Computed values

Q: What does r²SCAN+rVV10 on rescaled r²SCAN geometries give for the N interstitial in tantalum metal (Im3̄m) (p(NH₃) = p(H₂) = 1 bar, assuming no compound formation) (remark: the same calculation in r2SCAN missed its lab check on heats of solution; beyond the dilute limit, so only a formal value)?
A: The log10 of the solubility in N atoms per host atom (100 °C) is 34.1, the log10 of the solubility in N atoms per host atom (400 °C) is 19.7 and the log10 of the solubility in N atoms per host atom (800 °C) is 13.2.

Task: estimate the r²SCAN result for the N interstitial in TiRu (Pm3̄m) (1 bar N₂ atmosphere, in the absence of compound formation) (remark: not checked against measurements; beyond the dilute limit, so only a formal value).
Answer: log10 of the solubility in N atoms per host atom (100 °C) -1.5